Simulation summary

r²SCAN, for the best-conducting or the mean polarisation run on tetragonal Ba1 Cu1 Te2 (P4/nmm), wavelength: 633, thickness: 10 finished: first plasmon energy Ep (best-conducting or mean polarisation) = 13.13 eV
PBE, for the best-conducting or the mean polarisation run on cubic Cu4 Sc1 Zn1 (F-43m), wavelength: 633, thickness: 10 finished: first plasmon energy Ep (best-conducting or mean polarisation) = 11.90 eV